First-principles data

Tl₂SiCl₆ (Fm3̄m, No. 225) | PBEsol | cell volume per atom: 24.4 A^3/atom
FrYS2 (P63/mmc) | PBEsol | lowest q = 0 optical phonon frequency ν_opt (minus sign if imaginary): 37.03 1/cm | mean clamped-ion dielectric constant: 5.455 | orientationally averaged refractive index in the long-wavelength limit: 2.336 | signed birefringence (n_ε − n_ω): -0.081
Ba₃Sr₃O₂S₄ (Cm, No. 8) | HSE06 | highest Gamma-point phonon wavenumber of the calculated cell: 329.4 1/cm | enthalpy of mixing ΔH_mix from the P3̄m1 end members Ba₃OS₂ and Sr₃OS₂: 18.26 meV/atom
W4Rh (I4/m), on the lattice of W4Ag | HSE06 | DOS near E_F (about ±0.2 eV): 0.814 states/eV per atom
BeZn₄Te₅ (R3m, No. 160) | r²SCAN | cell volume per atom: 27.4 A^3/atom
LaNbO₄ (P2/c, No. 13) | r²SCAN | bulk modulus: 144 GPa [observed: LaNbO4 (C2/c): bulk modulus = 111 GPa]
TaTi₂Ru₃ (P4/mmm, No. 123) | PET-MAD-S 1.6 (machine-learned potential) | lowest q = 0 optical phonon frequency ν_opt (minus sign if imaginary): 88.11 1/cm
In₃Al₂P₃As₂ (Imm2, No. 44), under biaxial strain of -1% in the (001) plane | WC | cell volume per atom: 24.5 A^3/atom
theta-MnN (I4/mmm, No. 139), under biaxial strain of +1.6% in the (001) plane | r²SCAN | cell volume per atom: 9.4 A^3/atom
LaYSbBi (Cm, No. 8) | HSE06 | calculated energy band gap: 0.00 eV
Ta3MoZn2C2 (P3m1) | PBEsol | lowest q = 0 optical phonon frequency ν_opt (minus sign if imaginary): 57.66 1/cm | ρ_ph(300 K) in the ab plane: 33.11 micro-ohm cm | e-ph resistivity at room temperature (I ∥ c): 62.12 micro-ohm cm | electron-phonon coupling parameter: 0.286 | electron mean free path at room temperature: 7.701 nm
Cr3S2 (I4/mmm) | HSE06+D3(BJ) | ΔE_f: 0.25 eV/atom